According to r2SCAN meta-GGA, the (1 1 0) surface plane of tetragonal BeO<sub>7</sub>Si<sub>2</sub>Sr<sub>2</sub> (P-42<sub>1</sub>m, tetragonal) has a surface energy per unit area of 1.2 J/m^2. At the r2SCAN meta-GGA level, the (0 0 1) surface plane of tetragonal Fe<sub>7</sub>N<sub>2</sub>Pt (P4/mmm, tetragonal) shows a surface energy per unit area of 1.7 J/m^2.